First-principles data

Task: estimate the harmonic transition-state theory on optB88-vdW//rev-vdW-DF2 result for the reaction Al(N(CH3)2)2I* → Al(N(CH3)2)I* + N(CH3)2* on Al-terminated θ-CuAl2(001) (remark: the same calculation in rev-vdW-DF2 missed its lab check on barriers).
Answer: log10(kf/s⁻¹) at 200 °C 4.4, log10(kf/s⁻¹) at 300 °C 6.1, log10(kf/s⁻¹) at 400 °C 7.2, log10(k_rev/s⁻¹) at 300 °C, per site at unit coverages 6.4 and log10 of the fraction of gas-phase collisions with the surface that lead to reaction at 300 °C 0.0

Q: What does harmonic transition-state theory on optB88-vdW//rev-vdW-DF2 give for the surface reaction SiH(CH3)2_ads → SiHCH3_ads + CH3_ads over W(110) (remark: the same calculation in rev-vdW-DF2 missed its lab check on barriers)?
A: The log10(kf/s⁻¹) at 200 °C is 9.5, the log10(kf/s⁻¹) at 300 °C is 10.1, the log10(kf/s⁻¹) at 400 °C is 10.5 and the log10(k_rev/s⁻¹) at 300 °C, per site at unit coverages is 3.6.